{"formula": "tetragonal ZrO2 in P42/nmc with Gd at 6.25% and Ce at 3.12% of the cation sites and O vacancies at 1.56% of the O sites for charge neutrality", "case": "0 GPa, Zr29Gd2CeO63 quasirandom supercell, single configuration", "xc": "r2SCAN+rVV10", "average Bader charge per Gd atom [e]": 2.22, "average Bader charge per Zr atom [e]": 2.69, "average Bader charge per Ce atom [e]": 2.42, "average Bader charge per O atom [e]": -1.35}
{"formula": "Si", "sg": "Fd-3m", "case": "periodically ordered alloy containing 1 Ti_Si per 16 Si lattice sites, neutral Si15Ti supercell, space group F-43m, uniaxial tension along [111], all other stress components relaxed", "xc": "DFT (PBEsol)", "remark": "not checked against measurements; earlier instabilities weren't tested", "theoretical tensile strength, taken at the first true-stress peak [GPa]": 16.6, "ε_eng at peak tensile stress [%]": 18.6, "solute-induced relative change in the host's ideal strength in tension [%]": -17.8}